CsOH·3H2O (P21/c), (10-1) surface, ending in H over CsH
functional: r2SCAN+rVV10
energy of occupied surface states above the valence band maximum: 0.38 eV
half the trace of the surface stress tensor (tensile positive): 0.3 N/m

Cu2GaBS4 (I-4, No. 82), N incorporated on the S sublattice (N_S), in the growth environment that most promotes this defect
functional: r2SCAN with HSE06 band edges
remark: further charges may be stable
formation energy at the VBM for charge state 0: 3.47 eV
formation energy at the VBM for charge state -1: 3.97 eV